Simulation summary

HSE06 run on Pd7Te [Fm-3m], neutral Pd-on-Te antisite, 32-atom cell, Te-rich (remark: doubtful: it includes the strain energy of another functional's geometry) finished: formation energy = 1.99 eV